Simulation summary

LAK on r2SCAN geometries run on gallium zinc oxide (amorphous, 2 Ga per 1 Zn), O atom (bonded to 2 Ga and 1 Zn; 2.79 Å from the defect) at an O vacancy holding one H (charge +1; as H on metal; the missing O was bonded to 2 Ga and 1 Zn; nearest metals Ga at 1.7 Å, Zn at 1.8 Å, Ga at 3.0 Å, Zn at 3.3 Å and Ga at 3.5 Å) (remark: such values missed their lab check; a learned potential made the glass) finished: quadrupole coupling C_Q of ¹⁷O = 4.99 MHz
LAK on r2SCAN geometries run on gallium zinc oxide (amorphous, 1 Ga per 1 Zn), O atom (bonded to 1 Ga and 3 Zn; 3.93 Å from the defect) at interstitial H (charge -1; as a hydroxyl; nearest metals Zn at 2.6 Å, Ga at 2.6 Å, Zn at 2.7 Å, Zn at 2.8 Å and Ga at 2.9 Å) (remark: such values missed their lab check; a learned potential made the glass; metals trap two of the electrons) finished: quadrupole coupling C_Q of ¹⁷O = 2.96 MHz
HSE06 on r2SCAN geometries run on indium gallium oxide (amorphous, 2 In per 1 Ga), O atom (bonded to 4 In at 2.17 to 2.24 Å), quenched sample no. 3, free of defects (remark: such values missed their lab check; a learned potential made the glass) finished: quadrupole coupling C_Q of ¹⁷O = -3.05 MHz
LAK on r2SCAN geometries run on indium gallium oxide (amorphous, 1 In per 2 Ga), O atom (neighbours Ga at 1.80 Å (which has 4 O), Ga at 1.98 Å (5 O), In at 2.29 Å (6 O); 2.59 Å from the defect) at an O vacancy holding one H (charge +1; as H on metal; the missing O was bonded to 1 In and 3 Ga; nearest metals Ga at 1.9 Å, Ga at 1.9 Å, Ga at 2.4 Å, In at 2.7 Å and Ga at 3.2 Å) (remark: such values missed their lab check; a learned potential made the glass) finished: quadrupole coupling C_Q of ¹⁷O = -3.75 MHz, field-gradient asymmetry η = 0.59